Calculated properties

According to HSE06+D3(BJ), Zr_i^0 in ordered Hf0.5Zr0.5S0.75Se1.25 (No. 1) (48-atom simulation cell, with respect to the elemental phases) (remark: doubtful: it includes the strain energy of another functional's geometry) has a defect formation energy of -1.73 eV.

At the HSE06 level, Ge_i^0 in Sr2IrPt3Ge4 (No. 115) (30-atom simulation cell, with respect to the elemental phases) (remark: doubtful: it includes the strain energy of another functional's geometry) shows a defect formation energy of 2.54 eV.

According to SevenNet-l3i5 (machine-learned potential), a neutral Zn vacancy (next to 2 Hf and 10 Zn) in HfZn8 (I4/mmm) (27-atom cell, Hf-rich) has a defect formation energy of 0.72 eV.

At the SG4 level, v_Se^0 (site 2 of 2) in ScSe (No. 194) (32-atom cell, Sc-rich growth conditions) shows a defect formation energy of 0.84 eV.

At the PET-OMAD-S (machine-learned potential) level, a neutral Hf vacancy in Y2HfN3 (I4/mmm) (30-atom cell, from the pure elements) shows a defect formation energy of 3.53 eV.

At the r²SCAN+D3(BJ)-ATM level, a neutral La interstitial in LaRuNAs (P4/nmm) (32-atom cell, from the pure elements) shows a defect formation energy of 2.95 eV.

According to OFR2, v_Bi^0 in Sr2BiF2 (No. 139) (25-atom simulation cell, with respect to the elemental phases) (remark: doubtful: it includes the strain energy of another functional's geometry) has a defect formation energy of 1.33 eV.

According to SCAN+rVV10, v_Zr^0 (13-fold site) in Zr4PdAg (No. 123) (24-atom simulation cell, with respect to the elemental phases) (remark: doubtful: it includes the strain energy of another functional's geometry) has a defect formation energy of 3.40 eV.

At the SevenNet-0 (machine-learned potential) level, v_In^0 (next to 4 Sb and 2 Te) in In2SbTe (No. 123) (32-atom simulation cell, with respect to the elemental phases) shows a defect formation energy of 0.54 eV.

At the AM05 level, v_As^0 in Zr6CoAs2 (No. 157) (27-atom simulation cell, with respect to the elemental phases) (remark: doubtful: it includes the strain energy of another functional's geometry) shows a defect formation energy of 4.83 eV.

At the TM level, v_As^0 (site 3 of 3) in Y6PAs5 (No. 12) (36-atom simulation cell, with respect to the elemental phases) (remark: doubtful: it includes the strain energy of another functional's geometry) shows a defect formation energy of 3.41 eV.

At the PET-OMAD-S (machine-learned potential) level, v_Hf^0 in HfPd2In (No. 123) (32-atom simulation cell, with respect to the elemental phases) shows a defect formation energy of 2.40 eV.

According to HSE06, O_i^0 in NaCaLuH6 (No. 174) (54-atom simulation cell, with respect to the elemental phases) (remark: doubtful: it includes the strain energy of another functional's geometry) has a defect formation energy of -3.57 eV.

According to PBEsol, Zn_Zr^0 (next to 1 Hf, 12 Zn and 3 Zr) in HfZr2NbZn8 (No. 8) (36-atom simulation cell, with respect to the elemental phases) has a defect formation energy of 0.55 eV.

At the HSE06 level, v_Sn^0 (site 2 of 3) in ordered Sn0.3125Ge0.6875 (No. 115) (32-atom cell, Sn-rich growth conditions) (remark: doubtful: it includes the strain energy of another functional's geometry) shows a defect formation energy of 3.04 eV.

According to PET-MAD-S 1.6 (machine-learned potential), v_Zr^0 (site 2 of 3) in Zr5S8 (No. 12) (26-atom cell, Zr-rich growth conditions) has a defect formation energy of 3.72 eV.

At the r2SCAN level, a neutral Ir interstitial in BaIrPdIn2 (P4/nmm) (30-atom cell, from the pure elements) shows a defect formation energy of 1.03 eV.

At the r²SCAN+rVV10 level, v_Pt^0 (next to 8 Fe and 4 Ni) in Fe3Pt2Ni3 (No. 99) (32-atom simulation cell, with respect to the elemental phases) (remark: doubtful: it includes the strain energy of another functional's geometry) shows a defect formation energy of 3.03 eV.

At the PBEsol level, S_Te^0 (site 3 of 3) in ordered MoS0.75Se0.5Te0.75 (No. 6) (24-atom simulation cell, with respect to the elemental phases) (remark: doubtful: it includes the strain energy of another functional's geometry) shows a defect formation energy of -1.00 eV.

At the PBEsol level, v_Al^0 (site 4 of 5) in Ga2Al5As7 (No. 160) (42-atom simulation cell, with respect to the elemental phases) shows a defect formation energy of 3.91 eV.

At the PET-OMat-S (machine-learned potential) level, v_C^0 in LaCoC (No. 131) (24-atom simulation cell, with respect to the elemental phases) shows a defect formation energy of 1.36 eV.

At the r²SCAN+rVV10 level, a neutral Mo vacancy (site 4 of 4) in Mo2SSe3 (Pmm2) (48-atom cell, from the pure elements) (remark: doubtful) shows a defect formation energy of 6.10 eV.

According to PBEsol, O_i^0 in NaSrTa2O6 (No. 65) (30-atom simulation cell, with respect to the elemental phases) has a defect formation energy of -0.91 eV.

At the PET-OMat-S (machine-learned potential) level, Pd_Pt^0 in Mg2PtPd (No. 65) (32-atom simulation cell, with respect to the elemental phases) shows a defect formation energy of 0.28 eV.

At the AM05 level, In_Au^0 in BaAuIn2Ge (No. 107) (25-atom simulation cell, with respect to the elemental phases) (remark: doubtful: it includes the strain energy of another functional's geometry) shows a defect formation energy of 0.85 eV.

At the optPBE-vdW level, v_Mo^0 in MoFeGa (No. 189) (27-atom simulation cell, with respect to the elemental phases) (remark: doubtful: it includes the strain energy of another functional's geometry) shows a defect formation energy of 1.57 eV.

At the PBEsol level, v_Se^0 (site 3 of 3) in Sn2GeSe3 (No. 156) (24-atom simulation cell, with respect to the elemental phases) shows a defect formation energy of 2.04 eV.

At the PET-OMat-S (machine-learned potential) level, a neutral Li interstitial in SiTe2 (C2/c) (36-atom cell, Te-rich) (remark: doubtful: it includes the strain energy of another functional's geometry) shows a defect formation energy of -1.36 eV.

According to HSE06, v_Na^0 in Rb5NaO2Te (No. 123) (36-atom simulation cell, with respect to the elemental phases) (remark: doubtful: it includes the strain energy of another functional's geometry) has a defect formation energy of 2.38 eV.

According to SCAN+rVV10, Ni_Sn^0 in Sc5Ni2Sn (No. 69) (32-atom simulation cell, with respect to the elemental phases) (remark: doubtful: it includes the strain energy of another functional's geometry) has a defect formation energy of 1.47 eV.

At the HSE06 level, v_Cl^0 in RbBrCl2 (No. 166) (48-atom simulation cell, with respect to the elemental phases) (remark: doubtful: it includes the strain energy of another functional's geometry) shows a defect formation energy of 1.05 eV.

According to r2SCAN, Sc_i^0 in Sc2Ga2GeO8 (No. 12) (26-atom simulation cell, with respect to the elemental phases) has a defect formation energy of -1.21 eV.